Calculated properties

| Formula | Case | Functional | Remark | Result |
|---|---|---|---|---|
| amorphous InGaZnO4 | O atom (bonded to 2 Ga and 1 Zn; 3.28 Å from the defect) at an O vacancy holding one H (charge -1; as H on metal; the missing O was bonded to 1 Ga and 2 Zn; nearest metals Ga at 1.8 Å, Zn at 2.1 Å, In at 2.5 Å, Zn at 3.0 Å and Zn at 3.4 Å) | r2SCAN | not checked against measurements; a learned potential made the glass; metals trap two of the electrons, and in HSE06 such forms are almost never as stable as charge +1; includes a lasting rearrangement of the glass; without the cell's charged background, about 0.2 eV higher per unit of positive charge; with the core hole its sign may differ | initial-state O 1s core-level binding energy shift relative to the O average in the defect-free film 0.42 eV; initial-state O 1s core-level binding energy shift relative to the same atom in the defect-free structure 0.33 eV |
| 3C-silicon carbide | C-site Be, charge state 0, 2 unpaired spins, defect concentration 1e20 cm⁻³ | HSE06 (partly with r2SCAN force constants) + T-matrix and Boltzmann transport | the same calculation in r2SCAN missed its lab check; leaves out scattering by the defect's spin or reorientation; from a small supercell, whose images affect the defect strongly | average rate of phonon scattering by defects at 2 THz from bond-stiffness changes alone 1.5 ns⁻¹; average rate of phonon scattering by defects at 3 THz from bond-stiffness changes alone 13 ns⁻¹; average rate of phonon scattering by defects at 4 THz from bond-stiffness changes alone 120 ns⁻¹; average rate of phonon scattering by defects at 6 THz from bond-stiffness changes alone 290 ns⁻¹; average rate of phonon scattering by defects at 8 THz from bond-stiffness changes alone 210 ns⁻¹; average rate of phonon scattering by defects at 12 THz from bond-stiffness changes alone 130 ns⁻¹ |
| monoclinic HfO2(-111) hydroxylated to 2.3 bridged and 2.3 terminal OH groups/nm² | Si atom (bonded to 2 N and 2 C) of intact adsorbed SiMe2(NMe2)2, coverage 0.76 × 10¹⁴ cm⁻² | r2SCAN ΔSCF on r2SCAN+rVV10 geometries | not checked against measurements | ΔEb(Si 2p3/2) vs. gas-phase (CH3)2Si[N(CH3)2]2 (Si bonded to 2 N and 2 C) 0.32 eV; initial-state part of the Si 2p3/2 shift (relative to Si bonded to 2 N and 2 C in gaseous SiMe2(NMe2)2) 1.30 eV; final-state (screening) part of the Si 2p3/2 shift (relative to Si bonded to 2 N and 2 C in gaseous SiMe2(NMe2)2) -0.98 eV |
| pristine Mo(110) compared to a-SiO2 with a surface OH density of 4.1 per nm² | initial uptake of (cyclopentadienyl)indium with no inhibitor, gas-phase precursor at a pressure of 10 Pa | transition-state theory on r2SCAN+rVV10 (no better than guessing on published processes) | this method missed its lab check on sticking probabilities; first steps on ideal surfaces, not a film's selectivity; one patch of a glass that a learned potential made; the reference surface relaxed to a lower form; the slab has a lower form; this approach missed its lab check on selectivity; uptake on Mo(110) may be too high | log10[uptake rate on Mo(110) / uptake rate on SiO2] at 150 °C 2.7; log10[uptake rate on Mo(110) / uptake rate on SiO2] at 250 °C 2.8; log10[uptake rate on Mo(110) / uptake rate on SiO2] at 350 °C 2.8 |
| In-Ga-Zn oxide (amorphous, 4:2:3 metal atomic ratio) | O atom (bonded to 2 In and 2 Zn; 3.08 Å from the defect) at an O vacancy (charge +2; the missing O was bonded to 1 In, 1 Ga and 1 Zn; nearest metals Zn at 2.1 Å, Ga at 2.4 Å, In at 2.5 Å, In at 3.0 Å and Zn at 3.0 Å) | HSE06 on r2SCAN geometries | such values missed their lab check; a learned potential made the glass; the sign means little, as η is near 1 | ¹⁷O NMR quadrupolar coupling parameter C_Q -3.14 MHz |
| amorphous In-Zn-O with In:Zn = 1:1 | In atom (bonded to 6 O; 2.51 Å from the defect) at interstitial H (charge -1; as a hydroxyl; nearest metals Zn at 2.4 Å, Zn at 2.5 Å, In at 2.5 Å, In at 2.6 Å and In at 2.7 Å) | r2SCAN | such values missed their lab check, which had only other elements; a learned potential made the glass; it may ionize in a larger cell; metals trap two of the electrons, and in HSE06 such forms are almost never as stable as charge +1; includes a lasting rearrangement of the glass | ¹¹⁵In quadrupolar coupling constant C_Q 203 MHz; EFG asymmetry parameter η 0.19 |
| the gas-phase dissociative electron attachment e⁻ + WF(OH) → WF + OH⁻ | - | PBE0-D3(BJ)//ωB97X-D3(BJ) | not checked against measurements; a ground state's spin is unsure | Eth (thermochemical, 0 K) 3.48 eV |
| Ru(0001) (clean surface) | reaction [C2H3O2]* + Hf(MeCp)2Me(OMe) → Me* + [C2H3O2]Hf(MeCp)2(OMe)* (Hf(MeCp)2Me(OMe) = methoxo(methyl)bis(methylcyclopentadienyl)hafnium) at a full inhibitor layer of acetic acid (bound by AcOH → C2H3O2* + ½ H2; 7.6 per nm²), 1.57 nm² periodic slab model | optB88-vdW//r2SCAN+rVV10 | not checked against measurements; from a constrained structure, not a true saddle | ΔE‡ relative to the separated reactants 3.95 eV; barrier height measured from the adsorbed state 4.75 eV |
| HfN/GaN/HfN stack in short circuit ((0001)-oriented wurtzite film, Hf-terminated (111) electrodes) | 8 cation layers thick, rock-salt HfN strained to match the film, single domain | LDA on r2SCAN+rVV10 geometries | the same calculation in r2SCAN+rVV10 missed its lab check; an interface reacted; a band edge is near the Fermi level in r2SCAN+rVV10, so carriers may spill into the film; includes any change in the interface's bonding | n-type Schottky barrier for P away from the electrode relative to P toward it 1.13 eV |
| amorphous organosilicate dielectric (SiCOH) averaging 0.33 methyl groups per silicon atom (simulated as Si30C10O55H30) | one NH3 molecule, most stable location in one simulation box, center-to-nearest-atom distance in undisturbed glass: 2.8 Å, shortest contact: H···O 2.44 Å | r2SCAN+rVV10 | not checked against measurements; the glass is a bond-switching model | binding energy of the dissolved species in the host (free gas as zero, negative if bound) -0.44 eV; change in zero-point energy on dissolution 0.05 eV |
| bare (100) face of MgO | C atom (in C5H7O2; bonded to 3 H and C; one of 2 alike) of reacted acetylacetone (enol) (split into C5H7O2 (on Mg) and H (on O)), coverage 0.71 × 10¹⁴ cm⁻² | PBEsol ΔSCF on r2SCAN+rVV10 geometries | not checked against measurements; other products may be lower | ΔBE(C 1s) vs. C bonded to 3 H and C in Hacac(g) (heavy neighbor at 1.49 Å) -1.69 eV |
| the aqueous cleavage of the Si-N bond of Si(NH2)(OH)2-NHSiH3 (a cluster model of silicon nitride) by H3PO4 | 3 further explicit waters, etchant at 1 mol/L, associative path | ωB97M-V/C-PCM//B3LYP-D4 | this method missed its lab check; the change with temperature is unreliable; probably overstates the barrier, as another protonated group would leave first; ωB97M-V's Si-N barriers are far below those from measured etch rates | log10(k_Eyring/s⁻¹) per bond at 80 °C with 1 mol/L etchant 6.7; log10(k_Eyring/s⁻¹) per bond at 160 °C with 1 mol/L etchant 7.6 |